First-principles data

| formula | space group | case | method | remark | energy of substitution [eV] |
|---|---|---|---|---|---|
| rhombohedral Hf₂Nb₂TiC₅ | #160 | substitutional tungsten on the titanium site, 1 in 4 | PBEsol | - | 1.45 |
| triclinic Ru₂RhCo₂Al₅ | #1 | substitutional platinum on the cobalt site (14-fold site), 1 in 6 | r2SCAN+rVV10 | - | -1.52 |
| orthorhombic Cu₃SbS₄ | #31 | substitutional beryllium on the copper site (site 2 of 2), 1 in 12 | HSE06 | doubtful: the run may have ended in a false, metastable or unconverged electronic or spin state | -0.25 |
| orthorhombic ordered Mg₀.₅Zn₀.₅S | #33 | substitutional iodine on the sulfur site (site 2 of 2), 1 in 16 | WC | doubtful: it includes the strain energy of another functional's geometry | 2.62 |
| CaAu8Al4 | C2/m | Si substituting for Al, 1 in 8 | PET-MAD-S 1.6 (machine-learned potential) | - | 1.22 |
| Hf2PdNi3Al2 | P-4m2 | Mn substituting for Ni (site 2 of 3), 1 in 12 | HSE06 | - | 2.01 |
| monoclinic Ti₂Mo₆CN₃ | #5 | substitutional phosphorus on the nitrogen site (next to 6 Mo), 1 in 9 | OFR2 | doubtful: it includes the strain energy of another functional's geometry | 2.99 |
| monoclinic Mg₃HfTi₂N₆ | #12 | substitutional sulfur on the nitrogen site (site 2 of 2), 1 in 18 | r2SCAN | doubtful | 1.42 |
| tetragonal LaNiSiN | #129 | substitutional carbon on the nitrogen site, 1 in 8 | PBEsol | - | 2.78 |
| perovskite YTiO₃ | - | substitutional silicon on the oxygen site (4-fold site), 1 in 24 | MACE-MPA-0 (machine-learned potential) | - | 8.16 |
| trigonal InAl₄BAs₆ | #156 | substitutional zinc on the indium site, 1 in 4 | r2SCAN | - | -0.15 |
| triclinic AgZn₃InS₅ | #1 | substitutional magnesium on the zinc site (site 1 of 6), 1 in 12 | HSE06 | - | -1.20 |
| CdI2-type HfTe₂ | - | substitutional potassium on the hafnium site, 1 in 9 | PBEsol | doubtful: it includes the strain energy of another functional's geometry | 3.02 |
| monoclinic Pt₅Al | #12 | substitutional copper on the platinum site (site 2 of 3), 1 in 30 | BEEF-vdW | doubtful: it includes the strain energy of another functional's geometry | -0.04 |
| tetragonal ScZr₄N₄ | #87 | substitutional indium on the scandium site, 1 in 4 | MS-B86bl | doubtful: it includes the strain energy of another functional's geometry | 3.96 |
| rhombohedral Al₇P₄As₃ | #146 | substitutional sulfur on the phosphorus site (site 2 of 2), 1 in 12 | r2SCAN | - | 0.40 |
| Ba2CaTaO6 | C2/m | Na substituting for Ca, 1 in 4 | r2SCAN+SOC | doubtful: it includes the strain energy of another functional's geometry | 5.33 |
| tetragonal Pt₅SnSb | #123 | substitutional cadmium on the antimony site, 1 in 4 | r2SCAN-L | - | 0.21 |
| sphalerite ZnTe | - | substitutional phosphorus on the zinc site, 1 in 16 | PBEsol | doubtful: the cell's symmetry or starting geometry may have kept it from a lower structure | 3.24 |
| monoclinic Ga₆Te₃SeS₂ | #8 | substitutional aluminum on the gallium site (site 4 of 6), 1 in 18 | PBEsol+D3(BJ) | doubtful: it includes the strain energy of another functional's geometry | 0.05 |
| rhombohedral La₂AsTe | #160 | substitutional iodine on the tellurium site, 1 in 13 | PET-MAD-S 1.6 (machine-learned potential) | - | 0.62 |
| monoclinic Ti₃V₂CrC₆ | #12 | substitutional hafnium on the titanium site (site 1 of 2), 1 in 6 | HSE06 | doubtful: the cell isn't fully relaxed | -1.31 |
| FeB4 | Pnnm | Cu substituting for Fe, 1 in 8 | r2SCAN+rVV10 | - | 2.76 |
| tetragonal CuAl₃As₂Se₂ | #115 | substitutional phosphorus on the arsenic site, 1 in 8 | r2SCAN | - | -0.22 |
| orthorhombic CaB₄O₇ | #31 | substitutional magnesium on the calcium site, 1 in 4 | HSE06 | - | 2.25 |
| rhombohedral Y₅Hf₃As₈ | #166 | substitutional antimony on the arsenic site (next to 3 Hf and 3 Y), 1 in 16 | PBEsol | - | 1.10 |
| monoclinic Cu₂GeSSe₂ | #8 | substitutional antimony on the germanium site, 1 in 5 | r2SCAN | - | 0.31 |
| monoclinic Hf₄Pt₃Au | #6 | substitutional nickel on the gold site, 1 in 4 | AM05 | doubtful: it includes the strain energy of another functional's geometry | 0.01 |
| cubic V₃Co | #223 | substitutional germanium on the cobalt site, 1 in 8 | PBEsol | - | -0.36 |
| rhombohedral Al₄C₃ | - | substitutional antimony on the carbon site (5-fold site), 1 in 27 | PBEsol | - | 5.64 |
| tetragonal PtAgCu₂ | #123 | substitutional palladium on the silver site, 1 in 8 | PBEsol | - | -0.35 |
| monoclinic Nb₃S | #5 | substitutional tantalum on the niobium site (4-fold site), 1 in 24 | r2SCAN | - | 0.37 |